First-principles data

| crystal | symmetry | system | functional | remark | result |
|---|---|---|---|---|---|
| polar orthorhombic Hf$_{0.5}$Zr$_{0.5}$O$_2$ (space group Pca2_1) with 3.12% of the cations replaced by Gd and 3.12% by Ta | - | zero pressure, single Hf$_{15}$Zr$_{15}$GdTaO$_{64}$ SQS realization, uniform (no nucleation or domain walls) switching through the tetragonal phase | r2SCAN+rVV10 | not checked against measurements | switching barrier E$_b$ 57.1 meV per formula unit; energy offset of the reversed-polarization state from the starting state, without dopant migration -1.7 meV per formula unit; c-axis spontaneous polarization, half the polarization change on switching 53.6 μC/cm2 |
| the reaction CH2CHC(O)CHCHC* + O* → CH2CHC(O)CHCC* + OH* on Rh(211) | - | - | harmonic transition-state theory on r2SCAN+rVV10//rev-vdW-DF2 | the same calculation in rev-vdW-DF2 missed its lab check on barriers; the slab's lower magnetic state isn't used | log10 of the forward reaction rate per site in s⁻¹ at unit coverages and 200 °C 1.3; log10 of the forward reaction rate per site in s⁻¹ at unit coverages and 300 °C 3.4; log10 of the forward reaction rate per site in s⁻¹ at unit coverages and 400 °C 4.9; log10 of the reverse rate constant in s⁻¹ at 300 °C, per site at unit coverages 0.9 |
| coincidence interface of C54 TiSi2(001) with N-terminated TiN(111) | - | surface cells 7:19, twist θ = 4.2°, ε(TiN) = -3.1% and -3.6%, a < b < c | r²SCAN | an idealized interface; the partner is strained, as a thick film wouldn't be; a lower structure may exist | smallest cross-interface Si-N distance 1.71 Å; smallest cross-interface Si-Ti distance 2.63 Å; smallest cross-interface Ti-N distance 1.96 Å; shortest Ti-Ti distance across the interface 2.81 Å |
| the gas-phase dissociative electron attachment e⁻ + BMe2(OiPr) → BMe(OiPr) + CH3⁻ | - | - | B2GP-PLYP-D3(BJ)//ωB97X-D3(BJ) | not checked against measurements | thermochemical threshold E$_{th}$(0 K) 4.30 eV |
| alpha-quartz SiO$_2$ | - | substitutional B impurity at the Si site next to a substitutional B impurity at the Si site (B$_{\mathrm{Si}}$–B$_{\mathrm{Si}}$), charge -1, C1 symmetry, local vibrational mode: the 3rd highest of 3, shared by the defect's B and B, in a phonon gap | r²SCAN | its lab check passed, but had no case like this; may lie within the host's longitudinal optical band | vibrational isotope shift Δν in the harmonic approximation with both B atoms of the complex changed from ¹¹B to ¹⁰B 21.5 cm-1 |
| B-Ta2O5 | C2/c | Bi on Ta's site | DD-RSH-CAM | - | shortest Bi–O bond length, q = +2 1.96 Å; off-centre displacement of the Bi atom at charge +2 0.27 Å; shortest Bi–O bond length, q = +1 2.00 Å; off-centre displacement of the Bi atom at charge +1 0.17 Å; shortest Bi–O bond length, q = 0 1.97 Å; off-centre displacement of the Bi atom at charge 0 0.06 Å |
| reaction POCl(g) + e⁻ → PCl⁺(g) + O⁻(g) + e⁻ | - | - | PBE0-D3(BJ)//ωB97X-D3(BJ) | not checked against measurements | thermochemical threshold E$_{th}$(0 K) 14.17 eV |
| SiO2 on the polar faces of 4H-SiC (model 3) | - | Si atom (bonded to 4 O at 1.61 to 1.62 Å; 5.6 Å into the amorphous SiO2 from the interface at the C face (000-1) of 4H-SiC) in a stack | r2SCAN ΔSCF on HSE06 geometries | atoms' shifts narrowly missed their lab check; one small model of the interface; the frozen core made Si's shifts 12% too large in test molecules; includes this model's interface dipole | Si 2p core-electron binding energy shift (ΔCEBE), with the 4H-SiC interior average set to zero 3.06 eV |
| (210)-cut slab of B1-MgO (Fm-3m) with 16 cationic layers and vacuum on both sides | - | 4 adsorbed H$_2$O per face in a 2×1 cell (39 Å²) | r2SCAN+rVV10 | not checked against measurements | effective coordination number in cation layer 7 from the surface, averaged over both faces 6.0; effective coordination number in cation layer 8 from the surface, averaged over both faces 6.0 |
| Cl-passivated Si(111) (one Cl per top Si atom) in which 0.9 Cl/nm² have been swapped for F | - | A = 1.15 nm² per surface cell | r2SCAN+rVV10 | from a provisional projection | pre-modification mean ICOHP of the Si-Si back bonds that survive, at surface Si that becomes bonded to 1 added F -5.52 eV; ⟨ICOHP⟩ of intact Si–Si backbonds, after modification, surface Si with 1 added F -5.65 eV |
| TaN(001)/a-HfO$_2$/TaN(001) stack | - | Ta atom (bonded to 6 N at 2.21 to 2.29 Å and 1 Ta at 2.75 Å; 2.2 Å into the electrode from the electrode's outer plane) in a stack | PBEsol ΔSCF on r2SCAN geometries | atoms' shifts narrowly missed their lab check; one small model of the interface | ΔE$_B$(Ta 4f) relative to TaF$_5$ vapor (solid referred to the Fermi level, vapor to the vacuum level) -11.66 eV; Ta 4f BE shift vs. the electrode-interior average -0.33 eV; initial-state contribution to the Ta 4f core-level shift relative to the mean line inside the electrode -0.34 eV; Ta 4f final-state shift (screening part only) relative to the electrode-interior mean 0.01 eV |
| gaseous LaF3⁻ | - | doublet, anion of: lanthanum trifluoride | ωB97X-D3(BJ) | - | central atom–ligand distance d(La–F) 2.202 Å; F–La–F interatomic angle 109 deg |
| gas-phase dissociative electron attachment e⁻ + ZrEtCl3 → ZrCl3 + C2H5⁻ | - | - | ωB97M-V//ωB97X-D3(BJ) | not checked against measurements | thermochemical threshold E$_{th}$(0 K) 3.04 eV |
| M-phase (P21/c) ZrO$_2$ (001) film with 6 layers of metal ions and vacuum on both sides | - | HCl coverage of 2 per 27 Å² on each side | HSE06 on r2SCAN+rVV10 geometries | this method missed its lab check; sensitive to the arrangement of H; the k-mesh can miss a band edge | E$_{vac}$ − E$_{VBM}$(bulk) averaged over both surfaces 9.74 eV |
| gaseous AlH2(OiPr) | - | name: dihydrido(isopropoxo)aluminium | B2GP-PLYP-D3(BJ)//ωB97X-D3(BJ) | not checked against measurements | vertical ionization potential 10.44 eV; first adiabatic ionization energy 9.53 eV; EA (adiabatic) 0.06 eV; vertical photodetachment energy of the anion 0.89 eV |
| AlH(CH3)2F adsorbed on Al-terminated RuAl(100) | - | - | rev-vdW-DF2 | - | shortest bond from adsorbate Al to surface Al 2.65 Å; shortest adsorbate-to-substrate Al–Ru bond distance 2.70 Å; shortest adsorbate-to-substrate C–Al bond distance 2.45 Å; shortest adsorbate-to-substrate F–Al bond distance 1.82 Å; shortest adsorbate-to-substrate H–Al bond distance 1.71 Å; max. Al-C bond length (adsorbate) 2.07 Å |
| the gas-phase abstraction Ru(CH2CHCHCH2)(PhEt) + Cl → Ru(cyclo[C(CH2CH2)CHCHCHCHCH])(CH2CHCHCH2) + HCl | - | PhEt: ethylbenzene | ωB97M-V//ωB97X-D3(BJ) | this method missed its lab check on activation energies; the saddle lies below the separated products | Δ‡H at 298 K (doublet PES, referenced to separated reactants) -14.5 kJ/mol |
| polar orthorhombic ZrO$_2$ (space group Pca2_1) with 3.12% of the cations replaced by Sc and 3.12% by V | - | stress-free, Zr$_{30}$ScVO$_{64}$ SQS supercell, one configuration | r²SCAN | not checked against measurements | a-axis length 5.301 Å; unit-cell parameter b 5.062 Å; c-axis lattice parameter 5.092 Å |
| NHN adsorbed on Ru(10-15) | - | - | rev-vdW-DF2 | - | shortest adsorbate-to-substrate N–Ru bond distance 2.01 Å; N–N bond length in the adsorbate 1.41 Å; internal N-H bond length of the adsorbate 1.03 Å |
| monoclinic P21/c HfO$_2$ co-doped with Y (6.25%) and Ta (6.25%) on the cation sublattice | - | stress-free, Hf$_{28}$Y$_2$Ta$_2$O$_{64}$ SQS supercell, one configuration | PBEsol | not checked against measurements | shortest lattice parameter of the pseudocubic cell 5.109 Å; intermediate pseudocubic lattice parameter 5.184 Å; longest pseudocubic lattice constant 5.279 Å |
| AlF* → Al* + F* on RhAl(110) (Al/Rh termination) | - | - | optB88-vdW//rev-vdW-DF2 | the same calculation in rev-vdW-DF2 missed its lab check | E$_a$ from the adsorbed reactant 1.50 eV; E$_a$,app (from the gas-phase reactant) -1.32 eV |
| polar orthorhombic (Pca21) HfO$_2$ with Ba on 3.12% of the cation sites and compensating vacancies on 1.56% of the O sites | - | (001) thin film under +1% epitaxial strain, equal biaxial, one Hf$_{31}$BaO$_{63}$ SQS supercell, single-domain, Cartesian 1 along the longest lattice vector of the polar cell, 3 along +P with fluorite as the zero of polarization | r2SCAN+rVV10 | not checked against measurements | piezoelectric tensor element e33 -1.70 C m⁻²; piezoelectric tensor element e31 -2.17 C m⁻²; piezoelectric tensor element e32 -1.74 C m⁻²; piezoelectric tensor element e15 -0.41 C m⁻²; piezoelectric tensor element e24 0.46 C m⁻² |
| gaseous MoH(CO) | - | name: carbonylhydridomolybdenum | PBE0-D3(BJ)//ωB97X-D3(BJ) | not checked against measurements; a ground state's spin is unsure | EA (adiabatic) 1.08 eV; vertical photodetachment energy of the anion 1.40 eV |
| zinc-blende SiGe | F-43m | Pt on Si's site, an ordered alloy, net spin 2 μB at charge 0 and 1 μB at charge -1 | DD-r2SCAN | the same atoms are lower as another defect; the spin is unsure; such values missed their lab check | luminescence band width at 0 K for capture of a hole by the defect with charge -1 0.10 eV |